Compound & Space group & Theory & ΔH$_{f}$ [eV atom⁻¹] \\
\hline
InGe2Bi & I-42d & r²SCAN+rVV10 & 0.17 \\